Computed values

HSE06 gives orthorhombic GaSm3O6 (space group Cmc21) (remark: 4f moments left out) a magnetic moment of 0.00 μB/atom.
rVV10 predicts that hexagonal Ni2SbTe2 (space group P63/mmc) has a magnetic moment of 0.00 μB/atom.
r2SCAN+rVV10 gives monoclinic N4S4O3 (space group P21/c) a magnetic moment of 0.00 μB/atom.
r²SCAN gives monoclinic Bi4Ti3O12 (BIT) (space group Cc) a magnetic moment of 0.00 μB/atom.
r2SCAN+rVV10 predicts that BaPdGe2 (space group Cmcm) has a magnetic moment of 0.00 μB/atom.
r2SCAN+rVV10 gives triclinic HfCa4N4 (space group P-1) a magnetic moment of 0.00 μB/atom.
HSE06 gives monoclinic WSrN3 (space group P21/c) a magnetic moment of 0.00 μB/atom.
r2SCAN+rVV10 gives hexagonal Sc3NaSe4 (space group P63/mmc) a magnetic moment of 0.00 μB/atom.
r2SCAN+rVV10 gives tetragonal InPd5Se2 (space group I4/mmm) a magnetic moment of 0.00 μB/atom.
r²SCAN predicts that tetragonal Al2CuRh3 (space group P4/mmm) has a magnetic moment of 0.00 μB/atom.
HSE06 gives cubic ordered AlSb0.125As0.875 (space group F-43m) a magnetic moment of 0.00 μB/atom.
r²SCAN gives Heusler Ni2MnGe (space group Fm-3m) a magnetic moment of 1.09 μB/atom.
r²SCAN gives ScBC (space group P63/mmc) a magnetic moment of 0.00 μB/atom.
r²SCAN gives monoclinic CaSr3Si2O8 (space group C2/c) a magnetic moment of 0.00 μB/atom.
r²SCAN predicts that orthorhombic Pb2CaO3 (space group Pnma) has a magnetic moment of 0.00 μB/atom.
HSE06 gives Ba3Bi2O8 (space group R-3m) a magnetic moment of 0.00 μB/atom.
r²SCAN gives ZnBe26Se27 (space group F-43m) a magnetic moment of 0.00 μB/atom.
r2SCAN+rVV10 predicts that orthorhombic Sn2NiSr (space group Cmcm) has a magnetic moment of 0.00 μB/atom.
r²SCAN predicts that orthorhombic BeAgZr (space group Cmcm) has a magnetic moment of 0.00 μB/atom.
r²SCAN gives orthorhombic Mn2YC2 (space group Fddd) a magnetic moment of 0.00 μB/atom.
r2SCAN+D4 predicts that triclinic GeSiTe3 (space group P-1) has a magnetic moment of 0.00 μB/atom.
r²SCAN gives tetragonal Al2Ba2KF11 (space group I4/mmm) a magnetic moment of 0.00 μB/atom.
r2SCAN+rVV10 predicts that tetragonal RuMgGe (space group P4/nmm) has a magnetic moment of 0.00 μB/atom.
rev-vdW-DF2 gives trigonal CdRe2O8 (cadmium perrhenate) (space group P-3m1) a magnetic moment of 0.00 μB/atom.
r²SCAN predicts that triclinic Mo6SmSe4S4 (space group P1) (remark: 4f moments left out; the magnetic order is undecided) has a magnetic moment of 0.00 μB/atom.
r²SCAN predicts that Mn6Si2B (space group P-62m) has a magnetic moment of 1.97 μB/atom.
r²SCAN predicts that trigonal Mg8Y3Ca (space group P3m1) has a magnetic moment of 0.00 μB/atom.
r²SCAN predicts that hexagonal TaHoN2 (space group P63/mmc) (remark: 4f moments left out) has a magnetic moment of 0.00 μB/atom.
r2SCAN+rVV10 gives triclinic In31PdTe16Se32 (space group P1) (remark: the magnetic order is undecided) a magnetic moment of 0.01 μB/atom.
r²SCAN predicts that orthorhombic Ag3PTe4 (space group Pmn21) has a magnetic moment of 0.00 μB/atom.
PBEsol predicts that tetragonal Fe2CaP2 (space group I4/mmm) has a magnetic moment of 0.00 μB/atom.
r2SCAN+rVV10 gives orthorhombic Bi10Ba11 (space group Immm) a magnetic moment of 0.00 μB/atom.